When an yttrium-for-lanthanum substitution (YLa) in hexagonal lanthanum sesquioxide (overall spin moment 0 μB when the defect charge is 0, 1 μB when it is -1) is calculated with HISS (remark: such values missed their lab check), the relaxation energy (charge 0, from the geometry of charge -1) is 1.12 eV, the Huang Rhys factor (charge 0, from the geometry of charge -1) is 37, the effective phonon energy (charge 0, along the 0/-1 configuration coordinate) is 25 meV and the effective phonon energy (charge -1, along the 0/-1 configuration coordinate) is 23 meV. When carbon in an interstitial position (C_i) in aluminium nitride (total magnetization (μB): 0 for q = +2, 1 for q = +1, metastable minimum for q = +2) is calculated with DFT (r2SCAN) (remark: such values missed their lab check), the relaxation energy (charge +2, from the geometry of charge +1) is 1.16 eV and the relaxation energy (charge +1, from the geometry of charge +2) is 1.43 eV. When an oxygen-site vacancy (VO) in m-hafnium(IV) oxide (4-fold Hf-coordinated O site, mean distance 2.20 Å, total magnetic moment 0 μB for q = 0 and 1 μB for q = -1) is calculated with DD-r2SCAN (remark: such values missed their lab check), the relaxation energy (charge 0, from the geometry of charge -1) is 0.84 eV, the Huang Rhys factor (charge 0, from the geometry of charge -1) is 23, the effective phonon energy (charge 0, along the 0/-1 configuration coordinate) is 29 meV, the relaxation energy (charge -1, from the geometry of charge 0) is 0.75 eV, the Huang Rhys factor (charge -1, from the geometry of charge 0) is 20 and the effective phonon energy (charge -1, along the 0/-1 configuration coordinate) is 28 meV. When the vacancy-germanium pair (VC–GeC) in diamond (carbon) (overall spin moment 1 μB when the defect charge is -1, 0 μB when it is -2) is calculated with DD-r2SCAN (remark: such values missed their lab check), the relaxation energy (charge -1, from the geometry of charge -2) is 0.06 eV, the Huang Rhys factor (charge -1, from the geometry of charge -2) is 0.57, the effective phonon energy (charge -1, along the -1/-2 configuration coordinate) is 100 meV, the relaxation energy (charge -2, from the geometry of charge -1) is 0.06 eV, the Huang Rhys factor (charge -2, from the geometry of charge -1) is 0.58 and the effective phonon energy (charge -2, along the -1/-2 configuration coordinate) is 102 meV. When an osmium-for-aluminum substitution (OsAl) in α-aluminum(III) oxide (space group #167) (overall spin moment 1 μB when the defect charge is 0, 0 μB when it is -1) is calculated with DFT (r2SCAN) (remark: such values missed their lab check), the relaxation energy (charge 0, from the geometry of charge -1) is 1.12 eV, the Huang Rhys factor (charge 0, from the geometry of charge -1) is 16, the effective phonon energy (charge 0, along the 0/-1 configuration coordinate) is 61 meV, the relaxation energy (charge -1, from the geometry of charge 0) is 1.08 eV, the Huang Rhys factor (charge -1, from the geometry of charge 0) is 15 and the effective phonon energy (charge -1, along the 0/-1 configuration coordinate) is 59 meV. We ran DFT (r2SCAN) on a gold-for-indium substitution (AuIn) in indium monophosphide (overall spin moment 2 μB when the defect charge is 0, 1 μB when it is -1) (remark: the spin is unsure; such values missed their lab check) and found that its relaxation energy (charge 0, from the geometry of charge -1) is 0.11 eV, its Huang Rhys factor (charge 0, from the geometry of charge -1) is 8.6, its effective phonon energy (charge 0, along the 0/-1 configuration coordinate) is 10 meV, its relaxation energy (charge -1, from the geometry of charge 0) is 0.11 eV, its Huang Rhys factor (charge -1, from the geometry of charge 0) is 8.9 and its effective phonon energy (charge -1, along the 0/-1 configuration coordinate) is 10 meV. When interstitial Ir in beta-Si3N4 (space group P63/m) (net spin 0 μB at charge -1 and 1 μB at charge -2) is calculated with DFT (r2SCAN) (remark: one charge is never the lowest (negative U); such values missed their lab check), the relaxation energy (charge -1, from the geometry of charge -2) is 1.54 eV, the Huang Rhys factor (charge -1, from the geometry of charge -2) is 70, the effective phonon energy (charge -1, along the -1/-2 configuration coordinate) is 20 meV, the effective phonon energy (charge -2, along the -1/-2 configuration coordinate) is 20 meV and the emission width at 0 K (hole capture at charge -2) is 0.42 eV. We ran DD-r2SCAN on the vacancy-gallium pair (VSi–GaSi) in zinc-blende Si0.5Ge0.5 (ordered-alloy cell, N↑ − N↓ equivalent to 0 μB with defect charge +1 and 1 μB with defect charge 0) (remark: the same atoms are lower as another defect; such values missed their lab check) and found that its relaxation energy (charge +1, from the geometry of charge 0) is 0.11 eV, its Huang Rhys factor (charge +1, from the geometry of charge 0) is 15, its effective phonon energy (charge +1, along the +1/0 configuration coordinate) is 7 meV, its relaxation energy (charge 0, from the geometry of charge +1) is 0.10 eV, its Huang Rhys factor (charge 0, from the geometry of charge +1) is 14 and its effective phonon energy (charge 0, along the +1/0 configuration coordinate) is 7 meV.